Simulation summary

crystal, space group, method, result
AgBr5Sr2, C2/c, r2SCAN+rVV10, mean atoms-in-molecules (AIM) basin volume for Ag 19.6 Å3; mean atoms-in-molecules (AIM) basin volume for Sr 19.3 Å3; mean atoms-in-molecules (AIM) basin volume for Br 35.2 Å3
Al2LaPtRh, P4/nmm, r2SCAN, partial DOS of La 5d states at EF per eV and La atom 0.80; partial DOS of La 4f states at EF per eV and La atom 0.075; partial DOS of Rh 4d states at EF per eV and Rh atom 0.21; partial DOS of Pt 5d states at EF per eV and Pt atom 0.22; partial DOS of Al 3p states at EF per eV and Al atom 0.45
Co2Hf3Ni, Cmmm, r2SCAN, magnitude of CQ(Ni) 1.75 MHz; max. NQR freq. (Ni) 0.874 MHz
F5HgTc, C2/c, r2SCAN, ΔEf -1.99 eV/atom